First-principles data

| crystal | space group | system | theory | remark | result |
|---|---|---|---|---|---|
| C interstitial near the nitrided SiO₂–4H-SiC(112̄0) interface | - | 0.9 Å into the 4H-SiC from interface 2, bonded to 1 O at charge +2, bonded to 1 N + 3 Si at charge -2 | HISS | one site in one model; shallow levels aren't counted; includes a wider rearrangement of the stack; its depth differs with its charge | stable charge state at the VBM of 4H-SiC 2 e; lowest-formation-energy charge state at the 4H-SiC conduction band minimum -2 e |
| La₂O₃(0001) (hexagonal, hydroxylated, 10.0 OH/nm²) | - | O atom (in HO2; bonded to H and O, and to La of the surface; donating an H bond to O) of the adsorbed product of the step OH* + H2O2 → OOH* + H2O, at a coverage of 0.83/nm² | r2SCAN ΔSCF on r2SCAN+rVV10 geometries | its lab check passed, but had no case like this; one of several forms of this termination; the surface is metastable, as it has a lower form; the substrate's O line converged slowly; the product may have lower forms | O 1s initial-state shift vs. the substrate line 3.15 eV |
| H-decorated V_O near the interface between the (001) face of monoclinic HfO₂ and amorphous SiO₂ | - | interface 1, 2.5 Å deep in the monoclinic HfO₂ | HSE06 | one site in one model; the passivant doesn't stay bonded at the defect; its depth differs with its charge | total spin moment in charge state +2 1 μB; shortest bond length of the H atom, to O, charge state +2 0.965 Å; IAO-based partial atomic charge on H at total charge +2 0.41 e; Hirshfeld spin on the main spin-bearing atom, Hf, q = +2 0.31 μB |
| amorphous indium gallium oxide with an atomic In:Ga ratio of 1:2 | - | O atom (bonded to 2 In and 1 Ga; 2.47 Å from the defect) at an O vacancy (charge +2; the missing O was bonded to 2 In and 1 Ga; nearest metals Ga at 2.2 Å, In at 2.5 Å, Ga at 2.5 Å, In at 2.9 Å and In at 3.5 Å) | HSE06 on r2SCAN geometries | such values missed their lab check; a learned potential made the glass | ¹⁷O NMR quadrupolar coupling parameter C_Q 5.93 MHz |
| gas-phase addition Mo((CH3)3CN)2Cl2 + N2H4 → Mo((CH3)3CNH)((CH3)3CN)(NH2NH)Cl2 | - | - | r2SCAN-D4//ωB97X-D3(BJ) | not checked against measurements | ΔH_rxn at 298 K -68.3 kJ mol⁻¹ |
| the reaction RuCp2* → Ru(Cp)* + (Cp)* on Al/Ru-terminated RuAl(110) | - | - | harmonic transition-state theory on RPBE//rev-vdW-DF2 | the path may rise further; only an estimate, as no saddle converged; the reactant is unbound in this method, so this means little | log10 of the rate constant of the forward reaction in s⁻¹ at 200 °C -10.8; log10 of the rate constant of the forward reaction in s⁻¹ at 300 °C -6.7; log10 of the rate constant of the forward reaction in s⁻¹ at 400 °C -3.9 |
| amorphous indium gallium oxide with an atomic In:Ga ratio of 1:5 | - | O atom (bonded to 3 Ga at 1.81 to 2.13 Å), pristine structure from quench run 5 | HSE06 on r2SCAN geometries | such values missed their lab check; a learned potential made the glass | ¹⁷O NMR quadrupolar coupling parameter C_Q 2.69 MHz |
| gas-phase dissociative electron attachment e⁻ + Zr(OMe)4(NCMe) → Zr(OMe)3(NCMe) + OCH3⁻ | - | NCMe: acetonitrile | ωB97M-V//ωB97X-D3(BJ) | not checked against measurements | thermochemical onset at 0 K 2.70 eV |
| amorphous ZrO2 on amorphous Al2O3 | - | O atom (bonded to 3 Zr at 2.08 to 2.19 Å; 2.8 Å from the defect's centre; 4.0 Å into the amorphous ZrO2 from the interface) at an O vacancy (charge +2; 5.5 Å into the amorphous ZrO2 from the interface) in a stack | HSE06 ΔSCF | atoms' shifts narrowly missed their lab check; one small model of the interface; includes a wider rearrangement of the stack | O 1s CLS vs. the same atom with the defect absent 0.08 eV |
| pristine Mo(110) slab | - | band of the antisymmetric Mo-N stretch of NH bonded to two Mo and N (mixed with the skeletal bend at NH bonded to two Mo and N; Mo-N stretch of NH2 bonded to Mo and N; one mode per cell) at the reacting site after the step N2H4 → NHNH2* + H* (N2H4 dissociates at a bond to H), cell area 1.1 nm² | rev-vdW-DF2 | the product may have lower forms | average bond length for the stretching mode 2.197 Å |
| niobium nitride | P6̄m2, hexagonal | Oᵢ migration, along [001], where transport is fastest, 1 bar O₂ atmosphere, treated as an ideal dilute solution without compound formation | PBEsol + harmonic transition-state theory on rescaled r2SCAN geometries and vibrations | not checked against measurements; a lower path may have been missed | log10 P (permeability in atoms/m/s, T = 100 °C) -26.3; log10 P (permeability in atoms/m/s, T = 400 °C) -6.7; log10 P (permeability in atoms/m/s, T = 800 °C) 2.4 |
| the aqueous conversion of [WO2(C2H2O3)(OH)2]²⁻ (distorted octahedral, singlet, ligand bound by 1 alcohol O and 1 carboxyl O) to [WO3(C2H2O3)(H2O)]²⁻ (octahedral, singlet, ligand bound by 1 alcohol O and 1 carboxyl O) | - | balanced by liquid water; ligand, in any protonation state: glycolate | r2SCAN-D4/SMD//B3LYP-D4 with no outer waters | not checked against measurements | ΔG⦵ at 25 °C 5.9 kJ mol⁻¹ |
| gaseous SiMe(OH)3 | - | name: trihydroxy(methyl)silane | binary-encounter-Bethe (BEB) theory on G0W0 levels//ωB97X-D3(BJ) | this method missed its lab check | maximum total electron ionization cross section σ_max 11.7 Å² |
| amorphous gallium zinc oxide with an atomic Ga:Zn ratio of 1:2 | - | O atom (of a hydroxyl; neighbours Ga at 1.94 Å (which has 4 O), Zn at 2.04 Å (4 O), Zn at 2.10 Å (4 O); H at 0.983 Å; 0.98 Å from the defect) at interstitial H (charge -1; as a hydroxyl; nearest metals Ga at 2.3 Å, Zn at 2.4 Å, Zn at 2.6 Å, Zn at 2.7 Å and Zn at 3.0 Å) | LAK on r2SCAN geometries | such values missed their lab check; a learned potential made the glass; metals trap two of the electrons, and in HSE06 such forms are almost never as stable as charge +1; includes a lasting rearrangement of the glass | ¹⁷O NMR quadrupolar coupling parameter C_Q -5.59 MHz; EFG asymmetry parameter η 0.35 |
| HCOOH(ads) → CHOH(ads) + O(ads) on Ru(0001) at a Cl precoverage of 5.9 nm⁻² | - | surface cell area 1.02 nm² | RPBE//rev-vdW-DF2 | an adsorbed state may be short-lived | activation energy of the reverse reaction from the separately adsorbed products 0.85 eV |
| pristine (111) facet of Al | - | ordered monolayer of the carboxylic acid C7H6O2 (R-COOH → RCOO* + ½ H2, R = phenyl), grafting density 4.15 molecules/nm², 2 per simulation cell | rev-vdW-DF2 | not checked against measurements; a thicker slab binds a little more weakly | monolayer formation energy per molecule from the uncoated substrate and the vapor (negative values favorable) -2.14 eV; ΔE_rxn per unit area (vs uncoated surface + gas, negative if exothermic) -8.9 eV/nm² |